First-principles data

Q: What does r²SCAN give for Mo substituting for Ni at the Σ3 (112)[1-10] symmetric tilt grain boundary in CsCl-type NiAl (solute coverage 1.24 atoms/nm²) (remark: not checked against measurements)?
A: The segregation energy from the same sort of site in bulk NiAl (negative if bound) (most stable site) is -0.32 eV.